## hydroxylated (101) face of α-cristobalite SiO2 with 4.9 OH nm⁻² present as single silanols, band of the antisymmetric C-H stretch of CH3 bonded to Mo (one mode per cell) at the reacting site after the step O-MoCl4* + AlMe3 → O-MoMeCl3* + AlMe2Cl (earlier: MoCl5 binds at O-H and loses Cl as HCl), supercell cross-section 1.6 nm²
GGA-PBEsol results
remark: the product may have lower forms
mean bond distance of the stretching bonds: 1.100 Å